Compound	Space group	Functional	max. long-lived d moment (PM state) [μB]	Maximum equal-time d-shell moment [μB]
Fe2P2O7	P21/c	PBEsol+DMFT	3.876	3.893